Task: estimate the rev-vdW-DF2 result for *COOH → *CO2 + *H on the Si/Ti-terminated Ti5Si3(0001) facet (remark: the program warned about an electronic state).
Answer: breaking O-H bond distance at the TS 1.27 Å, imaginary frequency of the transition state (magnitude, rigid slab) 1346 cm-1, Q_ads^TS (Bader, net) -1.12 e and zero-point vibrational energy correction to the forward reaction barrier -0.16 eV

Q: What does rev-vdW-DF2 give for CH3CH(CH3)OH(ads) → CH3CH(CH3)O(ads) + H(ads) on the Co(0001) surface?
A: The breaking O-H bond distance at the TS is 1.26 Å, the imaginary frequency of the transition state (magnitude, rigid slab) is 1202 cm-1, the Q_ads^TS (Bader, net) is -0.32 e and the zero-point vibrational energy correction to the forward reaction barrier is -0.19 eV.

Q: What does rev-vdW-DF2 give for the dissociation of adsorbed H2O into OH* and H* on Ru(0001) bearing 1.3 1,5-cyclooctadiene per nm² (1.59 nm² cell, cod: 1,5-cyclooctadiene)?
A: The breaking O-H bond distance at the TS is 1.42 Å, the imaginary frequency of the transition state (magnitude, rigid slab) is 1180 cm-1, the Q_ads^TS (Bader, net) is -0.40 e and the zero-point vibrational energy correction to the forward reaction barrier is -0.20 eV.

Task: estimate the rev-vdW-DF2 result for the loss of one H atom from adsorbed H2O to the Mo(110) surface, leaving OH* and H*, at a CO precoverage of 12.5 per nm² (1.12 nm² cell).
Answer: breaking O-H bond distance at the TS 1.22 Å, imaginary frequency of the transition state (magnitude, rigid slab) 1224 cm-1, Q_ads^TS (Bader, net) -0.27 e and zero-point vibrational energy correction to the forward reaction barrier -0.20 eV